{"compound": "reaction cyclo[C(CHCH3)CCHCHCH]* → cyclo[C(CHCH3)CCCHCH]* + H* on Si-terminated NiSi2(111)", "method": "optB88-vdW//rev-vdW-DF2", "remark": "not checked against measurements", "reaction energy (each species adsorbed separately) [eV]": 0.39}
{"compound": "amorphous In-Ga-Zn oxide (In:Ga:Zn = 5:1:6)", "system": "O atom (bonded to 1 In, 1 Ga and 1 Zn; 2.92 Å from the defect) at an O vacancy holding two H (charge +2; as one H on metal and a hydroxyl; the missing O was bonded to 2 In and 1 Ga; nearest metals Ga at 1.7 Å, In at 2.1 Å, Zn at 3.2 Å, In at 3.3 Å and Zn at 3.4 Å)", "method": "r²SCAN", "remark": "such values missed their lab check; a learned potential made the glass", "quadrupole coupling C_Q of ¹⁷O [MHz]": 4.36, "field-gradient asymmetry η": 0.51}
{"compound": "two-atom system of uncharged F and Mg in free space", "system": "lowest electronic state found, relative to the separate atoms", "method": "scalar-relativistic PBE0", "remark": "not checked against measurements", "interaction energy (0.4 Å apart) [eV]": 539.8, "interaction energy (0.45 Å apart) [eV]": 387.6, "interaction energy (0.5 Å apart) [eV]": 285.0, "interaction energy (0.6 Å apart) [eV]": 165.6, "interaction energy (0.7 Å apart) [eV]": 106.1, "interaction energy (0.8 Å apart) [eV]": 72.77}
{"compound": "gaseous RhCp(N2)", "system": "name: (cyclopentadienyl)(dinitrogen)rhodium", "method": "PBE0-D3(BJ)//ωB97X-D3(BJ)", "remark": "the singlet is spin-contaminated, so the true gap may differ much; a ground state's spin is unsure", "electronic energy of the singlet relative to the triplet [eV]": 0.12}
{"compound": "the gas-phase reaction [Ca(acac)2]2 → 2 Ca(acac)2", "system": "acac: acetylacetonato", "method": "a collision-limit estimate on PBE0-D3(BJ)", "remark": "not checked against measurements", "log10 of an upper bound on the high-pressure rate constant in s⁻¹ (200 °C)": 1.1, "log10 of an upper bound on the high-pressure rate constant in s⁻¹ (300 °C)": 4.3, "log10 of an upper bound on the high-pressure rate constant in s⁻¹ (400 °C)": 6.5}
{"compound": "amorphous In-Zn oxide (In:Zn = 1:1)", "system": "O atom (bonded to 2 In and 1 Zn; 3.01 Å from the defect) at an O vacancy (charge 0; the missing O was bonded to 2 In and 1 Zn; nearest metals In at 1.7 Å, Zn at 2.0 Å, In at 2.2 Å, In at 3.1 Å and Zn at 3.8 Å)", "method": "LAK on r2SCAN geometries", "remark": "such values missed their lab check; a learned potential made the glass; the sign means little, as η is near 1", "quadrupole coupling C_Q of ¹⁷O [MHz]": -4.27}
{"compound": "AlCl3 adsorbate on Ge(111) with a complete Ge–Cl termination layer", "system": "coverage 0.80 per nm², intact", "method": "rev-vdW-DF2//r2SCAN+rVV10", "remark": "not checked against measurements", "adsorption energy (against half a free Al2Cl6 molecule) [eV]": 0.31}
{"compound": "bare W(110) surface", "system": "reaction [S]* + TaCl5 → Cl* + [S]TaCl4* at a full inhibitor layer of butanethiol (bound by BuSH → C4H9* + S* + ½ H2; 2.7 per nm²), 1.48 nm² cell", "method": "r2SCAN+rVV10", "remark": "an unconfirmed saddle", "reacting Ta-S distance at the transition state [Å]": 2.43, "reacting Ta-Cl distance at the transition state [Å]": 3.14, "reacting Cl-W distance at the transition state [Å]": 2.43}
{"compound": "SrCl + Cl channel of gas-phase SrCl2 dissociation", "method": "ωB97M-V//ωB97X-D3(BJ)", "remark": "not checked against measurements", "bond dissociation energy at 0 K [eV]": 4.96}
{"compound": "Si-terminated TaSi2(10-12) with one Ta atom 0.8 Å below the surface replaced by S", "system": "S relaxes off the site", "method": "RPBE on rescaled rev-vdW-DF2 geometries", "remark": "the same calculation in rev-vdW-DF2 missed its lab check on pure metals; metastable, as the impurity lies lower away from the site", "substitution energy (S taken from gaseous H2S minus H2, Ta returned to solid Ta) [eV]": 1.52, "segregation energy (from the like site 4.2 Å deep, negative if this site is favored) [eV]": -2.92}
{"compound": "cubic Li2Pd3B", "space_group": "P4_332, cubic", "system": "r2SCAN structure", "method": "r2SCAN + Boltzmann transport with a constant mean free path", "remark": "this method missed its lab check", "ordinary weak-field Hall coefficient at 295 K (negative if electron-like) [×10⁻¹⁰ m³/C]": -6.42}
{"compound": "gas-phase reaction IrCl(cod) → IrCl + cod", "system": "cod: 1,5-cyclooctadiene", "method": "r2SCAN-D4//PBE0-D3(BJ)", "remark": "not checked against measurements; spin-orbit coupling is treated only roughly", "bond dissociation enthalpy at 298 K [kJ/mol]": 443.6}